DFT results

Fe2PtPdNi8 in Pm, -4.5% uniaxial strain along [001], other dimensions held by DFT (PBE) -> density of states within about 0.4 eV of the Fermi level 1.055 states/eV per atom, spin polarisation near the Fermi level -52.78 %, largest spin moment on one atom 2.892 μB, uniaxial stress, positive in tension -15.95 GPa
MnCoNi₂ in Pmmm, #47, -4.5% axial strain along [001] at fixed cross-section by DFT (PBE) -> density of states within about 0.4 eV of the Fermi level 1.264 states/eV per atom, largest spin moment on one atom 2.924 μB, uniaxial stress, positive in tension -17.82 GPa
Ta₅W₂C₇ in R3̄m, #166 by DFT (PBE) -> density of states within about 0.4 eV of the Fermi level 0.367 states/eV per atom
orthorhombic TiNiSi, biaxial ε_∥ = +3%, (001) plane by WC -> density of states within about 0.4 eV of the Fermi level 0.601 states/eV per atom